CdBeSe2 (Cm) | r2SCAN meta-GGA | cV(298 K) 0.319 kJ/(kg K)
AlZn₂AgS₄ (I-42m) | r2SCAN meta-GGA | cV(298 K) 0.451 kJ/(kg K)
Al₂Si₂O₇ (C2/c) | r2SCAN meta-GGA | cV(298 K) 0.745 kJ/(kg K)
UPO₄Cl (Cmcm) | r2SCAN+U | cV(298 K) 0.342 kJ/(kg K)
VNaO₂F₂ (P2₁) | r2SCAN meta-GGA | cV(298 K) 0.816 kJ/(kg K)
RbSb₂ (C2/m) | r2SCAN+rVV10 | cV(298 K) 0.223 kJ/(kg K)
CaSb₂Te₄ (R-3m) | r2SCAN+rVV10 | cV(298 K) 0.215 kJ/(kg K)
CdBe2Se3 (Fdd2) | r2SCAN meta-GGA | cV(298 K) 0.353 kJ/(kg K)
HoO₂H₂Cl (P2₁/m) | r2SCAN+rVV10 | cV(298 K) 0.422 kJ/(kg K)
SmBr₃ (Cmcm) | r2SCAN+rVV10 | cV(298 K) 0.249 kJ/(kg K)
VPbO₃ (P4mm) | r2SCAN+U | cV(298 K) 0.324 kJ/(kg K)
ThTe₃ (P2₁/m) | r2SCAN+rVV10 | cV(298 K) 0.159 kJ/(kg K)
Cs2MnF5 (P4/mmm) | r2SCAN+U | cV(298 K) 0.426 kJ/(kg K)
BiSeBr (Pnma) | r2SCAN+rVV10 | cV(298 K) 0.198 kJ/(kg K)
SnRbIO₆ (P6₃22) | r2SCAN meta-GGA | cV(298 K) 0.390 kJ/(kg K)
PtSrBaO₃ (C2/m) | r2SCAN meta-GGA | cV(298 K) 0.277 kJ/(kg K)
Ba3Mg2Cu2Sb4 (P-3m1) | r2SCAN+rVV10 | cV(298 K) 0.247 kJ/(kg K)
monoclinic CrSrO₄ | r2SCAN meta-GGA | cV(298 K) 0.543 kJ/(kg K)
PbB₅O₇F₃ (Cmc2₁) | r2SCAN meta-GGA | cV(298 K) 0.517 kJ/(kg K)
Bi₂O₆S (C2/c) | r2SCAN meta-GGA | cV(298 K) 0.302 kJ/(kg K)
Ag2Ga2TeSe3 (C2) | r2SCAN+rVV10 | cV(298 K) 0.265 kJ/(kg K)
BiAgOF₂ (Cmcm) | r2SCAN meta-GGA | cV(298 K) 0.303 kJ/(kg K)
FeC₄O₄·2H₂O (R-3) | r2SCAN+U+rVV10 | cV(298 K) 0.940 kJ/(kg K)
CaLa2Se4 (P2/m) | r2SCAN+rVV10 | cV(298 K) 0.266 kJ/(kg K)